## Pd5Ni (P4/mmm), (101) surface, 5.3 Å film
DFT (PBEsol) results
work function: 5.06 eV

## TaAu2Cu (P4/mmm), (110) surface, 8.2 Å film
MS1 results
work function: 4.70 eV

## AgZn4 (001) surface (C2/m, No. 12), slab thickness = 11.6 Å
DFT-LDA results
work function: 4.04 eV

## SnGeSSe (100) surface (Pmmn, No. 59), slab thickness = 9.9 Å
DFT (PBEsol) results
remark: doubtful
work function: 4.22 eV

## BaMg2AgSi (100) surface (I4mm, No. 107), slab thickness = 6.8 Å
r2SCAN+SOC results
work function: 3.43 eV

## TaPdZn2 (110) surface (P4/mmm, No. 123), slab thickness = 4.1 Å
HSE12 results
remark: doubtful: the k-mesh, or the interpolation on it, may be too coarse
work function: 4.28 eV

## MnNi3 (0001) surface (P63/mmc, No. 194), slab thickness = 4.0 Å
AM05 results
work function: 4.46 eV

## SrAg2Zn (R3m), (11-20) surface, 6.8 Å film
r2SCAN meta-GGA results
remark: doubtful: the cells may differ in a second way, such as a distortion that only some of them made, so their differences needn't come from the stated change
work function: 2.93 eV

## Ag2Al (001) surface (C2/c, No. 15), slab thickness = 9.2 Å
r2SCAN meta-GGA results
work function: 4.59 eV

## LaYSeS (11-20) surface (R3m, No. 160), slab thickness = 4.0 Å
DFT (PBEsol) results
work function: 2.69 eV

## TiIrGe (11-20) surface (P-6m2, No. 187), slab thickness = 8.5 Å
HSE06 hybrid DFT results
work function: 4.60 eV

## BaPd2P4 (100) surface (I4/mmm, No. 139), slab thickness = 10.2 Å
r2SCAN+rVV10 results
work function: 4.33 eV

## Ir2Si (311) surface (Fm-3m, No. 225), slab thickness = 11.8 Å
DFT (PBEsol) results
work function: 4.97 eV

## Hf5TaC6 (010) surface (C2/m, No. 12), slab thickness = 14.6 Å
HSEsol results
work function: 3.32 eV

## BaCoSi2, slab cut parallel to the (100) plane, about 10 Å thick, orientation given in the ordered crystal's axes, with lanthanum in place of the outermost barium
SOGGA results
work function: 3.66 eV

## V5Co (010) surface (Cmmm, No. 65), slab thickness = 12.2 Å
HSE06 hybrid DFT results
work function: 4.95 eV